Calculated properties

TiS2, sheet | PBE | E_vac − E_VBM: 5.78 eV
orthorhombic Na3PN2O6 (Imm2), (010) surface, 15.7 Å film | PBEsol | E_vac − E_VBM: 5.23 eV
rhombohedral Mg2PBr (R3m), (11-20) surface, 16.9 Å film | PBE | E_vac − E_VBM: 5.03 eV
monoclinic In2TeSe (Cm), 2D form, 2 layers | LDA (remark: doubtful) | E_vac − E_VBM: 5.18 eV
NaInF4 (R-3m), (11-20) surface, 7.8 Å film | PBE | E_vac − E_VBM: 8.11 eV
monoclinic Mg3ZnO4 (C2/m), (010) surface, 6.0 Å film | PBE | E_vac − E_VBM: 4.86 eV
M'-YTaO4 (P2/c), (010) surface, 5.4 Å film | PBE | E_vac − E_VBM: 7.53 eV
rhombohedral GaAlNP (R3m), (11-20) surface, 3.5 Å film | PBEsol | E_vac − E_VBM: 5.90 eV
HfTiO4 (P21212), (010) surface, 10.1 Å film | rSCAN | E_vac − E_VBM: 7.10 eV
orthorhombic CsNC (Amm2), (010) surface, 14.4 Å film | r²SCAN+D4 | E_vac − E_VBM: 6.00 eV
tetragonal LiBGeO4 (I-4), (100) surface, 6.8 Å film | PBEsol | E_vac − E_VBM: 5.80 eV
monoclinic SnGe2O6 (C2/c), (001) surface, 7.9 Å film | PBEsol | E_vac − E_VBM: 7.20 eV